Simulation summary

* InGaS2 [P3m1, #156]: PBE+D3(BJ) lattice parameter a 3.729 Å, unit cell dimension c 15.75 Å, mass density 4.354 g/cm3, avg. NN distance rNN 2.445 Å, average spacing between neighboring layers 7.875 Å
* Sn4S7Se [P3m1, #156], point defect As_S (site 3 of 7), 1 of 21 replaced: r2SCAN+D3(BJ) lattice parameter a 3.705 Å, unit cell dimension c 23.58 Å, average bond length at the dopant site (3 nearest neighbors) 2.659 Å, relative change in mean atomic volume -0.096 %
* ZrTiSi2Ge2 [P2], W substituting for Zr (next to 6 Ge and 4 Si), 1 in 4: PBEsol lattice parameter a 6.112 Å, b 4.970 Å, unit cell dimension c 6.102 Å, average bond length at the dopant site (10 nearest neighbors) 2.727 Å, relative change in mean atomic volume -2.656 %
* Ge3Si3N8 [Imm2], B substituting for Ge (6-fold site), 1 in 6: r2SCAN lattice parameter a 5.607 Å, b 5.614 Å, unit cell dimension c 7.980 Å, average bond length at the dopant site (6 nearest neighbors) 2.004 Å, relative change in mean atomic volume -1.150 %
* Co9S8 [I4/mmm], P substituting for S (4-fold site), 1 in 16: PBE lattice parameter a 6.922 Å, unit cell dimension c 9.789 Å, average bond length at the dopant site (4 nearest neighbors) 2.115 Å, relative change in mean atomic volume 0.046 %
* CdHgS2, (11-20) film, about 8 Å thick: PBEsol lattice parameter a 6.750 Å, b 7.188 Å, avg. NN distance rNN 2.477 Å, thickness between the outermost atoms 6.593 Å
* Li2TaSbO6 [R-3, #148]: PBEsol lattice parameter a 5.172 Å, unit cell dimension c 13.64 Å, mass density 6.506 g/cm3, avg. NN distance rNN 1.968 Å, minimum interatomic distance 1.964 Å
* Sc3AlN4 [I4/mmm, #139], point defect Zr_Sc (site 2 of 2), 1 of 12 replaced: PBE lattice parameter a 4.460 Å, unit cell dimension c 8.777 Å, average bond length at the dopant site (6 nearest neighbors) 2.237 Å, relative change in mean atomic volume 0.253 %